Calculated properties

SnSe, 2D sheet by HSE03 → computed band gap 0.96 eV
rutile-type VF2, (001)-plane biaxial strain: +0.5% by mBJ → computed band gap 3.70 eV
GeScSbTe4 (R3m) by LDA → computed band gap 0.00 eV
antiperovskite Ca3PbO (Pm-3m), at 1 GPa by HSE03 → computed band gap 0.21 eV
ZrSiC2 (P63mc), +3% biaxial strain in the (0001) plane, other dimensions held by HSE06 → computed band gap 1.66 eV
ordered Sn0.5Ge0.3Si0.2 (Cm) by HSE06 → computed band gap 0.16 eV
Ru4Ge3Si (R3) by GW (G0W0@PBE) (remark: doubtful: the step to a band edge, which was taken from another method's bands, may not hold here) → computed band gap 0.29 eV
Cd3Zn3C2Te2 (Cmm2), +3.6% biaxial strain in the (001) plane, other dimensions held by GGA-PBE → computed band gap 0.00 eV
cubic TiBaO3 (Pm-3m), -2.4% uniaxial strain parallel to [111] by GW (G0W0@PBE) → computed band gap 3.02 eV [observed: unstrained TiBaO3 (Pm-3m): band gap = 3.41 eV (thermal gap from high-temperature equilibrium conductivity (above 600 C), conductivity minimum vs PO2)]
wurtzite Si0.5Ge0.5 (P63mc) by LDA → computed band gap 0.40 eV [observed: Si0.5Ge0.5 (alloy, amorphous): optical gap = 1.43 eV (film, hydrogenated a-Si,Ge:H, about 50 at.% Ge, magnetron sputtered, Tauc plot)]
ordered MgGe0.5Sn0.5O3 (Cc), (100)-plane biaxial strain: +1% by HSE06 → computed band gap 3.82 eV
MgZnIn4O8 (F-43m) by HSE06@PBE → computed band gap 3.14 eV